Simulation summary

Within MACE-MPA-0+D3(BJ) (machine-learned potential), In₃GaSe₄ [P3m1, no. 156] ((112̄0) biaxial strain, ε = +1%) is found to have an energy relative to the unstrained cell of 1.071 meV/atom and a mean in-plane stress, positive in tension of 0.580 GPa.
AgCu₂Sn [Fm3̄m, no. 225] was studied in GGA-PBE, where its volume equals 16 Å³ per atom.